Computed values

With rev-vdW-DF2, we obtain for a bilayer of SnSSe (Se-Sn-S from the bottom) on SnSSe (S-Sn-Se from the bottom) in AbC AbC stacking (sites lettered from the bottom, anions in capitals) (remark: not checked against measurements) an interlayer shear frequency ωS in the rigid-layer model of 18.7 1/cm and a rigid-layer LBM frequency of 28.7 1/cm.